Calculated properties

Cd₂Zn₂SSeTe₂ [P-4], 2 + 2 superlattice by r2SCAN => effective mass of electrons 0.11 m_e
Mg₂BeSSe₂ [Imm2] by PBEsol => effective mass of electrons 0.24 m_e